{"compound": "Sr3GaN3(0001)", "space_group": "No. 176", "system": "10.7 Å thick film", "method": "DFT-PBEsol", "surface energy [J/m2]": 0.56}